First-principles data

IrCoAl2 (space group P4/mmm), (110) surface, 6.2 Å film by HSE06 hybrid DFT -> computed bandgap energy 0.00 eV
Bi2S2Se (space group Immm, #71) by DFT (PBEsol) -> mean atomic volume 29.4 Å3/atom
Y3Sc4N7 (space group Immm) by DD-r²SCANH -> computed maximum gap around the Fermi energy 0.986 eV, computed highest occupied to lowest unoccupied eigenvalue gap 0.986 eV
Ga3Al3P4Sb2 (space group Cm, #8), In-on-Al substitution (In_Al) (site 1 of 3), substitution level 1/9 by HSE06 hybrid DFT -> computed maximum gap around the Fermi energy 1.506 eV, computed highest occupied to lowest unoccupied eigenvalue gap 1.506 eV
Mg3HgTe2Se2 (space group Cmm2, #35) by PBEsol+D3 (remark: doubtful) -> hole conductivity effective mass (directional harmonic mean) 0.286 mₑ
TaNb14Sn (space group P4/mmm, #123), neutral Ta on the Nb site (Ta_Nb) (site 2 of 5), 32-atom cell, μi = μi(pure element) by TM (remark: doubtful: it includes the strain energy of another functional's geometry) -> formation energy 0.07 eV
Cs3H2F (space group Immm), (001) surface, 19.6 Å film by HISS+SOC -> computed bandgap energy 3.29 eV
Cd2Zn3O5 (space group Imm2, #44), Cu-on-Zn substitution (Cu_Zn) (site 1 of 2), substitution level 1/9 by DFT-LDA -> computed highest occupied to lowest unoccupied eigenvalue gap 0.000 eV
AgRhGeS4 (space group Imma), As substituting for S (next to 1 Ag, 1 Ge and 2 Rh), 1 in 16 by optB86b-vdW (remark: doubtful) -> total spin moment per cell 0.002 Bohr magnetons, largest on-site spin moment 0.000 Bohr magnetons
FeB-type zirconium monogermanide, (110) slab, 5.1 Å slab by r2SCAN meta-GGA -> density of states N(E) averaged over approximately EF ± 0.2 eV 0.600 states/eV per atom
LiLa2MoO6 (space group P2_1/c, #14), neutral Mo vacancy defect (v_Mo), supercell of 40 atoms by HSE03 (remark: doubtful) -> computed maximum gap around the Fermi energy 1.485 eV
Fe2Pt3Al (space group Cmmm, #65), neutral Al on the Fe site (Al_Fe) (site 1 of 3), 36-atom cell, μi = μi(pure element) by r2SCAN meta-GGA (remark: doubtful: it includes the strain energy of another functional's geometry) -> formation energy -1.72 eV
Sc4Rh2CuZn (space group R-3m, #166), (10-10) slab, 5.3 Å slab by HSE06 hybrid DFT -> density of states N(E) averaged over approximately EF ± 0.2 eV 0.619 states/eV per atom
Y3AuZn2 (space group P4/mmm, #123), (110) slab, 7.5 Å slab by r2SCAN meta-GGA -> surface energy per unit area 1.16 J m⁻²
Ni2CuAl4 (space group R3m) by r2SCAN meta-GGA -> density of states N(E) averaged over approximately EF ± 0.2 eV 0.422 states/eV per atom
KMoPO5Cl (space group P4/nmm, #129), Si-on-P substitution (Si_P), substitution level 1/4 by DFT (PBEsol) (remark: doubtful: the result may have an error that comes from the set-up or the analysis) -> largest on-site spin moment 0.354 Bohr magnetons
FrCsTeCl6 (space group F-43m, #216) by r2SCAN meta-GGA -> hole conductivity effective mass (directional harmonic mean) 2.348 mₑ, alloy formation enthalpy from the Fm-3m parent compounds Fr2TeCl6 and Cs2TeCl6 0.505 meV per atom
Ba2ZnSe3 (space group Pnma, #62), neutral Se interstitial (Se_i), 48-atom cell, μi = μi(pure element) by r2SCAN meta-GGA -> formation energy 1.46 eV
neodymium nitride (NdN) (space group Fm-3m, #225), (110) slab, 3.5 Å slab by r2SCAN meta-GGA -> E_vac − E_CBM 1.45 eV
WTiMo2S8 (space group P3m1, #156), Nb-on-Mo substitution (Nb_Mo) (site 1 of 2), substitution level 1/6 by DFT (PBEsol) (remark: doubtful: it includes the strain energy of another functional's geometry) -> substitutional energy -0.47 eV
TeAsCl, O-on-Cl substitution (O_Cl) in a sheet, substitution level 1/12 by r2SCAN meta-GGA (remark: doubtful: it includes the strain energy of another functional's geometry) -> substitutional energy 0.58 eV
Hf3ZrC2N2 (space group R3m, #160) by DFT (PBEsol) -> mean atomic volume 12.0 Å3/atom
LaGe3 (space group R-3m), Si substituting for Ge (12-fold site), 2.78% Si by DFT-LDA (remark: doubtful) -> density of states N(E) averaged over approximately EF ± 0.4 eV 0.476 states/eV per atom
SrCaSn (space group F-43m), (110) surface, 16.3 Å film by WC -> computed Eg^dir 0.512 eV
LiCu3MnS4 (space group P-43m, #215), neutral Cu on the Mn site (Cu_Mn), 36-atom cell, μi = μi(pure element) by DFT (PBEsol) -> formation energy 1.44 eV
Ca3Ag2Zn (space group P4/mmm), (110) surface, 5.1 Å film by r²SCAN+SOC -> surface energy per unit area 0.63 J m⁻²
Mg4Rh2Ag3 (space group P-3m1, #164) by PET-MAD-S 1.6 (machine-learned potential) -> K0 94 GPa
Sr3Au2Ga4 (space group C2/m, #12), (001) slab, 16.9 Å slab by DFT (PBEsol) -> surface energy per unit area 0.53 J m⁻²
Zr6Co6Li2Ni (space group Immm) by DFT-LDA -> computed bandgap energy 0.00 eV
WMoSSe2Te (space group P3m1, #156), neutral S on the W site (S_W) (next to 6 Se), supercell of 48 atoms by r²SCAN+D3(BJ) -> mean radial displacement of the defect's first coordination shell (positive outward) 0.087 Å, largest atomic shift in the host crystal 0.207 Å
MgHf4Zr5 (space group P4/mmm), (101) surface, 9.3 Å film by SOGGA -> work function Φ 3.43 eV
Hg2SnGeAsP3 (space group P1, #1) by MACE-MPA-0+D3(BJ) (machine-learned potential) -> mean atomic volume 24.3 Å3/atom